Computed values

Task: estimate the HSE06+BSE result for trigonal Ca$_{2}$SrO$_{3}$ [P-3m1] (at 12 GPa).
Answer: index of refraction at 589 nm (excitons included) 2.035

Q: What does DFT (LDA) give for orthorhombic AuPdPtMg [Pmmm]?
A: The average DOS within approximately ±0.2 eV of the Fermi level is 0.594 states/eV per atom and the mean Fermi speed is 4.773 10⁵ m/s.

Q: What does DFT (LDA) give for hexagonal TiLiNO [P-6m2]?
A: The bulk modulus K is 197 GPa.

Q: What does HISS give for tetragonal MoTiN [P4/nmm]?
A: The volume is 11.5 A^3/atom.

Task: estimate the DFT-r2SCAN result for orthorhombic Rb$_{2}$Se [Fdd2] (on the lattice of Cs2Se).
Answer: low-frequency dielectric constant 11.0

Task: estimate the DFT (LDA) result for trigonal AlSc$_{3}$O$_{6}$ [P-3m1] (remark: doubtful: it includes the strain energy of another functional's geometry).
Answer: E$_{form}$ -3.51 eV/atom

Task: estimate the DFT (LDA) result for tetragonal TaHf$_{2}$YO$_{8}$ [I-4m2] (remark: doubtful).
Answer: hole eff. mass (directional harmonic avg.) 1.604 mₑ

Task: estimate the DFT-r2SCAN result for InAl4N5 [Imm2] (-3% biaxial strain in the (001) plane).
Answer: lattice constant a 3.067 angstrom, b 15.47 angstrom, length of lattice vector c 4.621 angstrom, density 4.436 g cm⁻³, mean nearest-neighbor separation 1.890 angstrom and minimum first-shell coordination distance d$_{min}$ of Al 1.852 angstrom